Simulation summary

K3BaMn6Ga2As8 [P-3m1] | r2SCAN meta-GGA | ρ: 4.52 g/cm³ | energy relative to competing phases: 45 meV per atom | cohesive energy (E_coh): 3.29 eV per atom | DOS at the Fermi level: 0.09 per eV per atom
AlB2-type HfB2 [P6/mmm] | r2SCAN+rVV10 | shear modulus G: 256 GPa | modulus of elasticity: 578 GPa [measured: shear modulus 223 GPa (ceramic), Young's modulus 500 GPa (298 K)]